Calculated properties

rutile SnO2, Hg atom occupying a Sn lattice site (Hg_Sn), charge -1, spin 1/2, about C2h symmetry, nucleus: Hg with 6 O at 2.14 to 2.31 Å, part of the defect and with the most spin by PBEsol on HSE06 geometries (remark: the isotropic part lacks core polarization) → isotropic hyperfine constant a_iso of mercury-199 -612 MHz, anisotropic ¹⁹⁹Hg hyperfine constant b (A∥ = a + 2b) -156 MHz
V_O near the a-Al2O3/β-Ga2O3(-201) interface, depth in a-Al2O3 = 1.0 Å, relative to interface 2 by HSE (remark: one site in one model; one charge is only metastable; a lower structure may be missing; this method missed its lab check) → defect transition energy (+2/+1) measured upward from the top of the β-Ga2O3 valence band 5.06 eV, defect transition energy (+2/0) measured upward from the top of the β-Ga2O3 valence band 4.54 eV
tetragonal BaTiO3 [#99], Cu atom occupying a Ti lattice site (Cu_Ti) by HSE (remark: the perfect host is probably unstable at 0 K; this method missed its lab check) → highest stable charge state 1 e
elementary step NH3* → NH2* + H* on Cl-covered Ru(0001) with 6.9 preadsorbed Cl atoms per nm², 1.02 nm² of surface per periodic cell by rev-vdW-DF2 → N-H separation at the saddle point for the dissociating bond 1.62 Å, abs(ν_imag) at the TS, rigid slab 1020 1/cm, net Bader charge on the adsorbate in the activated complex -0.21 e, ΔE_ZPE‡ for the forward reaction -0.28 eV
the reaction ZrCl4* + AlCl2* → AlCl3* + ZrCl3* on Al-terminated D023-ZrAl3(110) by rev-vdW-DF2 (remark: this method missed its lab check; close to its periodic image, so may depend on the cell's size) → barrier height from the separately adsorbed reactants 0.57 eV
AlN in the sodium chloride structure with Mg occupying 12.5% of the cation positions and 4.17% of the N positions left vacant to balance the charge, zero pressure, one Al42Mg6N46 SQS by HSE06 on r2SCAN+rVV10 geometries (remark: this method missed its lab check) → computed Eg (counting any defect levels) 2.0 eV
anatase TiO2 [I41/amd], Co on Ti's site, net spin 4 μB at charge -1 and 3 μB at charge -2 by DD-r2SCAN (remark: the host also self-traps holes; such values missed their lab check) → vertical transition energy for radiative hole capture, initial charge state -2 1.65 eV, vertical optical transition energy for hole ionization at q = -1 3.36 eV
amorphous GaZnO_x (Ga/Zn = 1/1), O atom (bonded to 3 Ga and 1 Zn; to 2 Ga and 1 Zn without the defect; 3.81 Å from the defect) at interstitial H (charge -1; as a hydroxyl; nearest metals Zn at 2.2 Å, Zn at 2.3 Å, Ga at 2.4 Å, Ga at 2.5 Å and Zn at 2.6 Å) by HSE06 on r2SCAN geometries (remark: such values missed their lab check; a learned potential made the glass; metals trap two of the electrons; includes a lasting rearrangement of the glass) → C_Q (e²qQ/h) of ¹⁷O 3.99 MHz
HfAl2O5 in the amorphous state, reaction Hf-O + H2 → Hf-H + H-O of one molecule with one Hf-O bond, at the TS of a representative 2 Å Hf–O bond, attacked Hf with 7 O neighbours, leaving O with 1 Al and 2 Hf at 103°, 121° to the bond by r2SCAN+rVV10 (remark: a learned potential made the glass; the attacked bond doesn't fully break) → imaginary vibrational frequency with the remaining glass atoms frozen 491 1/cm, d(Hf–O) between the attacked and leaving atoms 2.15 Å, separation between the Hf under attack and the incoming molecule's attacking H 2.07 Å, H–H separation between the attacking and transferring atoms of the molecule 1.16 Å, interatomic distance between the departing O and the migrating H 1.12 Å
Ti2AlC [#194], interstitial F diffusion, along the fastest axis, parallel to the (001) plane, HF and H2 partial pressures of 1 bar each, dilute-solution approximation, compound formation neglected by RPBE + harmonic transition-state theory on rescaled r2SCAN geometries and vibrations (remark: not checked against measurements; one saddle of the network is mostly a move of host atoms, with an assumed prefactor) → base-10 logarithm of the permeability in atoms per meter per second at 100 °C 5.3, base-10 logarithm of the permeability in atoms per meter per second at 400 °C 10.9, base-10 logarithm of the permeability in atoms per meter per second at 800 °C 13.7
one Nb atom on free-standing monolayer 1H-MoTe2 with O in place of one Te of the upper face, where it lands from above by r2SCAN+rVV10 → Bader charge on the Nb atom 1.07 e, Hirshfeld spin population of Nb, N↑ − N↓ 1.70 Bohr magnetons, total magnetic moment 3 Bohr magnetons, distance of closest approach between Nb and O atoms 2.00 Å, distance of closest approach between Nb and Mo atoms 2.64 Å, distance of closest approach between Nb and Te atoms 2.69 Å
reaction [Ga(C10H12N2O8)]⁻ + H2O ⇌ [Ga(C10H12N2O8)(OH)]²⁻ + H⁺ in aqueous solution, ligand, in any protonation state: ethylenediaminetetraacetate by LC-ωPBE-D3(BJ)/SMD//B3LYP-D4 with no outer waters and a literature proton hydration energy (remark: the same calculation in ωB97M-V/SMD missed its lab check; the method's mean absolute error on like measurements is 4.1 log units) → acid ionization constant (pK_a) at 25 °C 14.5
amorphous phase of In-Ga-Zn-O with 10:1:1 cation stoichiometry, O atom (bonded to 3 In at 2.13 to 2.15 Å), defect-free, melt-quenched sample 5 by r²SCAN (remark: such values missed their lab check; a learned potential made the glass) → C_Q (e²qQ/h) of ¹⁷O 4.67 MHz, asymmetry parameter η of the electric field gradient tensor 0.66
Nb2N [#162], interstitial Sn diffusion by PBEsol on r2SCAN geometries (remark: not checked against measurements; a lower, disordered structure isn't counted) → migration energy in the (001) plane 0.61 eV, migration barrier in all three dimensions 2.01 eV, solution energy at the highest saddle point, relative to bulk Sn 9.07 eV, energy of the true interstitial relative to the lowest-energy configuration, in which it occupies a host site 0.18 eV, Em for the direct interstitial mechanism, solute never residing on a host site 0.42 eV
clean InAs(001)(2×4)-β2, reaction Sb(CH3)3(g) → Sb(CH3)2* + CH3* (dissociative adsorption) at the two atoms of one dimer (bare As and bare As), top-layer dimer, 2.96 nm² cell by HSE06-D3(BJ)//r2SCAN+rVV10 (remark: r2SCAN+rVV10 missed its lab check on barriers; a higher saddle may lie on the way; the saddle covers only part of the step) → ETS relative to separated reactants 1.42 eV
wurtzite GaN [#186], Ir atom occupying a Ga lattice site (Ir_Ga), charge -1, spin 3/2, about C3v symmetry, nucleus: Ga with 4 N at 1.93 to 1.95 Å, 6.38 Å from the atom with the most spin, mean of 6 alike by DD-PBE0 on HSE06 geometries (remark: the sign means little, as η is near 1) → ⁶⁹Ga quadrupole coupling constant -3.96 MHz